We ran r2SCAN on NbMo₂Mn₆Si₃ (C2/m) and found that its energy of formation is -0.10 eV/atom.
We ran r2SCAN on Ni3ZnO7 (R-3) and found that its computed smallest direct gap is 1.219 eV.
We ran r2SCAN on C4H6N2Te2Ge (Pmmn) (remark: doubtful) and found that its hole mass (harmonic mean over directions) is 1.413 m_e.
When Ti₃Pt (Cmcm) is calculated with r2SCAN, the lowest optical phonon at the zone centre (negative if imaginary) is 61.21 cm⁻¹.